Formula; System; Method; d_min(Ru-Mo) at the Ru solute [Å]; Ru solute charge from Bader analysis [e]; V_Voronoi of the Ru solute [Å³]
bcc Mo symmetric tilt Σ9 (221)/[1-10] GB with Ru solute; lowest-energy site, one solute atom per 0.89 nm²; r²SCAN; 2.40; -0.98; 14.6